- Sb$_2$O$_5$C in No. 7: r2SCAN net magnetic moment μ 0.0 μ_B/atom
- CrB-type GaSc: r2SCAN (remark: the magnetic order is undecided) maximum local moment m$_{max}$ 0.09 Bohr magnetons, saturation magnetic polarisation J$_s$ 0.05 T, modulus of the electron spin polarization P(E$_F$) 23 %, energy of the lowest non-ferromagnetic order relative to the ferromagnetic state 1 meV per magnetic atom
- Al$_2$CaTe$_4$ in No. 97: r2SCAN+rVV10 net magnetic moment μ 0.0 μ_B/atom
- LuCsCl$_3$ in No. 194: r2SCAN+rVV10 net magnetic moment μ 0.0 μ_B/atom